Computed values

C [Fd-3m], interstitial Mg, charge -2 by DFT-HSE06 (remark: from a small supercell, whose images affect the defect strongly) => on-site force constant of Mg (softest direction) 24.3 eV/Å², on-site force constant of Mg (intermediate direction) 31.7 eV/Å², on-site force constant of Mg (stiffest direction) 45.2 eV/Å²